vdW-DF3-opt2 predicts that a (112̄0)-oriented surface of Y₃C₂ (space group R3̄m) (5.4 Å film) has a work function Φ of 3.21 eV.
DFT-PBEsol gives the (10-10) surface of TaRuCo (space group P63/mmc) (14.6 Å film) a work function Φ of 4.12 eV.
DFT-PBEsol predicts that a sheet of Pd3NiSe8 (space group C2/m) (2 layers) has a work function Φ of 5.03 eV.
DFT-PBEsol gives the (100) surface of Ru2Co3 (space group C2/m) (10.9 Å film) (remark: doubtful) a work function Φ of 4.80 eV.
DFT-HSE06 gives a (112̄0)-oriented surface of CoCu₂Al₃ (space group P3m1) (5.4 Å film) a work function Φ of 4.20 eV.
DFT-HSE06 gives a (110)-oriented surface of Ta₃Nb₄ (space group I4/mmm) (7.0 Å film) a work function Φ of 4.82 eV.
MS-B86bl predicts that the (110) surface of Pt4Cu (space group I4/m) (12.9 Å film) has a work function Φ of 5.24 eV.
DFT-PBEsol predicts that a (311)-oriented surface of Au (space group Im3̄m) (3.4 Å film) has a work function Φ of 5.26 eV. As measured, Au (Fm-3m) has a work function of 5.31 eV (photoelectric).
DFT-r2SCAN predicts that the (101) surface of SrRuPF (space group P4/nmm) (14.5 Å film) has a work function Φ of 3.89 eV.
DFT-PBEsol gives a (110)-oriented surface of Fr₂Ni₃S₄ (space group Fmmm) (10.1 Å film) a work function Φ of 3.60 eV.
DFT-PBEsol predicts that a (0001)-oriented surface of Sc₂Pd₂Sn (space group R3̄m) (14.7 Å film) has a work function Φ of 2.98 eV.
rVV10 gives a two-dimensional structure of FeCuO (space group P4/nmm) (1 layer) (remark: not the ground state) a work function Φ of 4.84 eV.
rev-vdW-DF2 gives a two-dimensional structure of TaPtSe₂Te₂ (space group Pm) (1 layer) (remark: doubtful) a work function Φ of 4.56 eV.
DFT-PBEsol gives a (112̄0)-oriented surface of Pd₄Cu₃Al₂ (space group P3̄m1) (8.4 Å film) a work function Φ of 4.80 eV.
DFT-HSE06 gives a (101)-oriented surface of Ti₅Rh₄Pt (space group P4/mmm) (8.6 Å film) a work function Φ of 3.64 eV.
DFT-r2SCAN predicts that a two-dimensional structure of CaTlTeI (space group R3m) (3 layers) (remark: doubtful) has a work function Φ of 6.12 eV.
DFT-HSE06 gives a (112̄0)-oriented surface of WCuAl (space group P3₁12) (8.8 Å film) a work function Φ of 4.41 eV.
HISS gives a (110)-oriented surface of Ti₄Ru₅Ge (space group P4/mmm) (8.6 Å film) a work function Φ of 4.64 eV.
GAM gives the (10-10) surface of Sc3RuPt2 (space group P-3m1) (7.9 Å film) a work function Φ of 3.43 eV.
r²SCAN+SOC predicts that a (010)-oriented surface of PtSbSe (space group Pmn2₁) (10.3 Å film) has a work function Φ of 4.44 eV.
DFT-PBEsol predicts that a (110)-oriented surface of LaY₄Ag (space group P4/mmm) (10.1 Å film) has a work function Φ of 3.00 eV.
DFT (LDA) gives a (101̄0)-oriented surface of YScSb₂ (space group P3̄m1) (14.5 Å film) a work function Φ of 4.60 eV.
HISS+SOC gives the (0001) surface of Sr2PtIn6 (space group P-3m1) (12.6 Å film) a work function Φ of 4.22 eV.
DFT-PBEsol predicts that the (010) surface of InPd4Sb3 (space group Imm2) (11.2 Å film) has a work function Φ of 4.76 eV.